Simulation summary

## tetragonal Ba4MnFeHfTaO11F (P42/mmc)
r2SCAN results
highest magnetic moment on any atom: 3.84 μ_B
volume magnetization μ0M: 0.00 T
E(lowest non-FM order) − E(FM): -48.9 meV per magnetic atom

## hexagonal Zr5Al3C2 (P63/mmc)
r2SCAN results
net spin moment: 0.00 Bohr magnetons per atom

## monoclinic Ca2Y2MnFeZr2O12 (Cc), (221) surface
r2SCAN results
remark: may be polar
surface energy σ: 1.27 J/m2

## VNi3P3 (P21/m)
r²SCAN+rVV10 results
crystal density: 6.33 g/cc
decomposition energy (negative if stable): 56 meV/atom
crystal binding energy relative to isolated atoms: 4.92 eV atom⁻¹
D(EF): 0.42 per eV per atom

## tetragonal CsLiMnS2 (I-4m2), (001) surface, alternative termination
r2SCAN results
remark: may be polar
surface energy σ: 0.93 J/m2

## cubic Th3As4 (I-43d), (321) surface
r²SCAN+rVV10 results
surface energy σ: 1.38 J/m2

## monoclinic Ba2SrNb2As4 (C2/m)
r2SCAN results
E_f: -1.03 eV atom⁻¹

## Cs4HgP2 (R-3m)
HSE06 results
calculated minimum direct band gap: 1.81 eV
calculated E_gap with SO coupling: 1.48 eV

## triclinic CaPd2O2(SeO4) (P-1)
r2SCAN results
remark: the magnetic order is undecided
net spin moment: 0.03 Bohr magnetons per atom

## triclinic MgReO3 (P-1)
HSE06 results
calculated energy band gap: 2.90 eV

## orthorhombic BaCoF4 (Cmc21)
the RPA on the spins' coupling (on r²SCAN+U's orbitals) results
FM stabilisation energy in the random-phase approximation (RPA): -16 meV per magnetic atom

## monoclinic Sb2F5 (C2/c)
r²SCAN+rVV10 results
E_f: -2.29 eV atom⁻¹